According to PET-MAD-S 1.6 (machine-learned potential), CuAl2SbSe2 (space group I-4m2) has a lowest ω_opt(Γ) (< 0 if imaginary) of 62.79 cm^-1.
At the r2SCAN+D3(BJ) level, eriochalcite (H4CuO2Cl2) (at 7.5 GPa) shows a magnetic moment per atom of 0.11 μB per atom.
At the PET-OMat-S (machine-learned potential) level, Cr6FeCoB4 (space group Amm2, No. 38) (-0.8% biaxial strain in the (001) plane) shows an elastic strain energy of 1.749 meV per atom and a mean in-plane stress σ_∥ (positive = tensile) of -3.971 GPa.
According to DFT (PBEsol), Ni5Bi3In4 (space group P3m1, No. 156) has a volume per atom of 19.8 Å³/atom.
At the DFT (PBEsol) level, Rb2PbSe2O8 (space group R-3m) shows an elastic constant C13 of 23.71 GPa, an elastic constant C33 of 69.64 GPa, an elastic constant C44 of 18.24 GPa, a Poisson's ratio (Hill) of 0.308, a polycrystalline longitudinal sound velocity of 3.463 km s⁻¹ and a transverse elastic wave velocity in the polycrystal of 1.825 km s⁻¹.
At the revTPSS level, Al2Zr2TeSe (space group P4mm, No. 99) (+1% biaxial strain in the (110) plane) shows a density of states within about 0.2 eV of the Fermi energy of 0.674 states/eV per atom, an elastic strain energy of 1.497 meV per atom and a mean in-plane stress σ_∥ (positive = tensile) of 1.044 GPa.
At the BLYP level, Zr2MoSb (space group P4/mmm, No. 123) (remark: doubtful: it includes the strain energy of another functional's geometry) shows a formation energy of -0.21 eV atom⁻¹.
According to rev-vdW-DF2, Cu2HgPbSeTe3 (space group Cm, No. 8) (on the lattice of Cu2HgGeSeTe3) has a density of states within about 0.2 eV of the Fermi energy of 0.200 states/eV per atom.
At the DFT (PBEsol) level, TlAgPtF6 (space group P312, No. 149) shows a volume per atom of 18.3 Å³/atom.
According to TASK, B4NPAs2 (space group P-4m2, No. 115) has a threshold energy for strong absorption (10 per micrometer) of 3.796 eV, a reflectance R at λ = 589 nm of 24.79 %, a refractive index n (λ = 589 nm) of 2.978, a k (589 nm) of 0.115, a refractive index n (λ = 193 nm) of 4.098 and a k (193 nm) of 1.511.
At the DFT (r2SCAN) level, Mn3ZnC2 (space group P63/mmc, No. 194) (spins ferromagnetic) (remark: doubtful) shows a Voigt–Reuss–Hill shear modulus of 99.19 GPa, a polycrystalline Young's modulus (Hill) of 247.2 GPa, an elastic constant C11 of 299.1 GPa, an elastic constant C12 of 88.66 GPa, an elastic constant C13 of 98.80 GPa and an elastic constant C33 of 289.4 GPa.
At the DFT (r2SCAN) level, Ag7Cu (space group I4/mmm, No. 139) (remark: doubtful) shows a density of states within about 0.2 eV of the Fermi energy of 0.239 states/eV per atom.
At the BEEF-vdW level, IrCo2Pt2 (space group P4/n, No. 85) (on the lattice of IrCo2Ni2) shows a density of states within about 0.4 eV of the Fermi energy of 1.194 states/eV per atom, a spin polarization around the Fermi energy of -4.42 % and a maximum local spin moment of 1.285 μB.
At the DFT (r2SCAN) level, BaYLiTe3 (space group P21/m, No. 11) (remark: doubtful) shows a hole effective mass m_h* harmonically averaged over directions of 0.651 m₀.
At the rev-vdW-DF2 level, KO3Br (space group P21/m, No. 11) (on the lattice of KO3Cl) shows a calculated bandgap energy of 4.09 eV.
At the DFT (PBEsol) level, CoPtPdCu (space group P4mm, No. 99) (spins 120° spiral) shows a density of states within about 0.4 eV of the Fermi energy of 1.225 states/eV per atom and a maximum local spin moment of 1.749 μB.
At the OFR2 level, CuSi (space group P63/mmc, No. 194) shows a calculated bandgap energy of 0.00 eV.
At the DD-r2SCANH level, C18H16Cl2N4Pd (space group P-1, No. 2) (at 1 GPa) shows a calculated lowest direct band-gap energy E_dir of 5.596 eV.
According to PET-OMat-S (machine-learned potential), CaLaNi2Si4 (space group Amm2, No. 38) has a formation energy of -0.70 eV atom⁻¹.
According to AM05, AgCu (space group P4/mmm, No. 123) (-1% uniaxial strain along [100]) (remark: doubtful) has a ⟨v_F⟩ of 11.57 10⁵ m/s.
At the hybrid DFT (HSE06) level, Fr2NiF6 (space group Fm-3m, No. 225) (-0.75% biaxial strain in the (001) plane) shows a calculated bandgap energy of 4.43 eV.
According to hybrid DFT (HSE06), Cd3Mg2Se5 (space group Imm2, No. 44) has a calculated lowest direct band-gap energy E_dir of 2.244 eV.
At the SevenNet-l3i5 (machine-learned potential) level, AuCuFe2O4 (space group P-6m2) shows a Voigt–Reuss–Hill shear modulus of 38.88 GPa, a polycrystalline Young's modulus (Hill) of 106.7 GPa, an elastic constant C11 of 172.6 GPa, an elastic constant C12 of 94.88 GPa, an elastic constant C13 of 100.5 GPa and an elastic constant C33 of 382.1 GPa.
At the PET-OMat-S (machine-learned potential) level, FeNi3S4 (space group P-43m) shows a formation energy of -0.42 eV atom⁻¹.
According to DFT (PBEsol), TiCuAl2 (space group P4/mmm, No. 123) (on the lattice of TiPtAl2) has an elastic constant C13 of 78.28 GPa, an elastic constant C33 of 143.1 GPa, an elastic constant C44 of 93.33 GPa, a Poisson's ratio (Hill) of 0.245, a polycrystalline longitudinal sound velocity of 6.372 km s⁻¹ and a transverse elastic wave velocity in the polycrystal of 3.705 km s⁻¹.
At the GLLB-SC level, PbIn2SnO6 (space group R-3, No. 148) (at 6 GPa) (remark: doubtful) shows a hole effective mass m_h* harmonically averaged over directions of 1.405 m₀.
According to PET-OMat-S (machine-learned potential), Mo5C3 (space group I4/mcm, No. 140) (at 4 GPa) has a volume per atom of 11.4 Å³/atom.
According to SevenNet-l3i5 (machine-learned potential), Au3AgPb4 (space group R3m, No. 160) has a formation energy of -0.03 eV atom⁻¹.
According to DFT (r2SCAN), CsTlIn2ICl3 (space group Cm) has a volume per atom of 36.9 Å³/atom.
According to DFT (r2SCAN), YFeC2 (space group P4/nmm, No. 129) (on the lattice of LuFeC2) has a density of states within about 0.2 eV of the Fermi energy of 0.426 states/eV per atom, a spin polarization around the Fermi energy of -23.78 % and a maximum local spin moment of 1.985 μB.
At the DFT (PBEsol) level, VTaNbN3 (space group P3m1, No. 156) shows a density of states within about 0.2 eV of the Fermi energy of 0.594 states/eV per atom.
According to HSE06@PBE, Rb3SiH7 (space group P4/mbm, No. 127) (on the lattice of K3SiH7) has a calculated lowest direct band-gap energy E_dir of 3.905 eV.